First-principles data

TlScSiSeS3 [P212121] was studied in DFT (r2SCAN), where its mass density equals 4.46 g cm⁻³, its E_hull (compound itself excluded from the hull) equals 29 meV/atom and its cohesive energy (E_coh) equals 4.36 eV per atom.
WRu6Si [P-6m2] was studied in DFT (r2SCAN), where its mass density equals 12.40 g cm⁻³, its E_hull (compound itself excluded from the hull) equals 162 meV/atom, its cohesive energy (E_coh) equals 6.33 eV per atom and its electronic density of states at the Fermi level N(E_F) equals 0.83 per eV per atom.
Within r²SCAN+rVV10, GaVI3 [Cmcm] is found to have a mass density of 5.26 g cm⁻³, an E_hull (compound itself excluded from the hull) of 72 meV/atom and a cohesive energy (E_coh) of 3.03 eV per atom.
LuMg7 [P-43m] was studied in DFT (r2SCAN), where its mass density equals 3.05 g cm⁻³, its E_hull (compound itself excluded from the hull) equals 29 meV/atom, its cohesive energy (E_coh) equals 2.03 eV per atom and its electronic density of states at the Fermi level N(E_F) equals 0.60 per eV per atom.